RPBE run on Al2SiO5 (C2/c) (remark: doubtful: it includes the strain energy of another functional's geometry) finished: energy difference ΔE with respect to the P-1 phase = 95.89 meV atom⁻¹
revTPSS run on η2-AlCu (remark: doubtful: it includes the strain energy of another functional's geometry) finished: energy difference ΔE with respect to the P-1 phase = 0.55 meV atom⁻¹